First-principles data

[DFT (r2SCAN)] Sr2Hg4TlIn (R-3m) (remark: doubtful: it includes the strain energy of another functional's geometry): ΔEf = -0.43 eV per atom
[MACE-MPA-0 (machine-learned potential)] MoVB₄ (Pmmm): ΔEf = -0.52 eV per atom
[DFT-PBE] Ge₃Si₃N₈ (P6̄): calculated direct band gap = 3.286 eV
[DFT-PBE] PdNiSn2 (Pmc21): ΔEf = -0.35 eV per atom